Calculated properties

We ran r2SCAN+rVV10 on a free-standing (111) film of 5 cation layers cut from polar orthorhombic (Pca21) ZrO2 (polar axis c, with 4 × (O added as a peroxide) on each face per 46 Å² cell) (remark: not checked against measurements) and found that its layer-averaged cation Bader charge (cation layer 1, numbered from the positive face of the polarisation) is 2.64 e, its layer-averaged cation Bader charge (cation layer 2, numbered from the positive face of the polarisation) is 2.68 e, its layer-averaged cation Bader charge (cation layer 3, numbered from the positive face of the polarisation) is 2.69 e, its layer-averaged cation Bader charge (cation layer 4, numbered from the positive face of the polarisation) is 2.68 e and its layer-averaged cation Bader charge (cation layer 5, numbered from the positive face of the polarisation) is 2.64 e.